Within HSE06 on r²SCAN geometries, an In atom (bonded to 5 O at 2.03 to 2.31 Å) in glassy InGaZnO4 (non-defective cell, melt-quench realization 2) (remark: such values missed their lab check, which had only other elements; a learned potential made the glass) is found to have a quadrupole coupling constant C_Q of ¹¹⁵In of -326 MHz.